{"compound": "Zr6ZnN", "space_group": "R-3", "method": "DFT-r2SCAN", "shear modulus [GPa]": 20, "tensile modulus [GPa]": 56}
{"compound": "DyPt2In", "space_group": "P63/mmc", "method": "DFT-PBEsol", "shear modulus [GPa]": 42, "tensile modulus [GPa]": 115}
{"compound": "Ag2GeS3", "space_group": "Cc", "method": "r²SCAN+rVV10", "shear modulus [GPa]": 17, "tensile modulus [GPa]": 45}
{"compound": "MgHgSi2P4", "space_group": "I-4", "method": "DFT-r2SCAN", "shear modulus [GPa]": 41.3, "tensile modulus [GPa]": 106}
{"compound": "Sb2Se2S", "space_group": "Pnma", "method": "r²SCAN+rVV10", "shear modulus [GPa]": 14, "tensile modulus [GPa]": 35}
{"compound": "Zr3V3C", "space_group": "Fd-3m", "method": "DFT-r2SCAN", "shear modulus [GPa]": 53, "tensile modulus [GPa]": 137}
{"compound": "Hf2AlC MAX phase", "space_group": "P63/mmc", "method": "DFT-r2SCAN", "shear modulus [GPa]": 114, "tensile modulus [GPa]": 272}
{"compound": "Li2SnN2", "space_group": "P-3m1", "method": "DFT-r2SCAN", "shear modulus [GPa]": 98, "tensile modulus [GPa]": 234}